compound, symmetry, case, theory, core-electron binding energy (CEBE) measured from the VB top [eV]
monoclinic ordered In₀.₂₅Ga₀.₇₅N, Cm, N 1s core level, HSE, 394.71
hexagonal GeSb4Te7, P-3m1, Ge 3d5/2 core level, HSE, 29.50
Ru2Si3, Pbcn, Ru 3d5/2 core level, HSE, 278.26
rhombohedral ordered Ga₁.₅Al₀.₅O₃, R3̄, Ga 2p3/2 core level, HSE, 1111.77